DFT results

We ran r2SCAN on a Ce-on-Zn substitution in zincite (ZnO) (defect charge of +2) and found that its Ce–O interatomic distance (3 closest O neighbours) is 2.13 Å, its force constant k of the Ce–O stretch (3 nearest O atoms) is 10.2 eV/Å², its distance between Ce and its 4th closest O neighbour is 2.19 Å and its Ce–O stretching force constant for the 4th nearest O atom is 7.8 eV/Å².